First-principles data

Crystal	Symmetry	System	Functional	D(E) averaged from about 0.4 eV below to about 0.4 eV above EF [states/eV per atom]
NbSn2S5Se	P1	Ga_{Sn} (next to 6 S), 1 of 8 replaced	HSE06+D3(BJ)	0.144